DFT results

Ge3Sn3S2Se4 [P-3m1] by r²SCAN (remark: without LO-TO splitting) => ω$_{max}$(Γ) 234 cm-1
3R-NbSe$_{2}$, uniaxial [11$\bar{2}$0] strain of -1% by r2SCAN+D3(BJ) (remark: without LO-TO splitting) => ω$_{max}$(Γ) 286 cm-1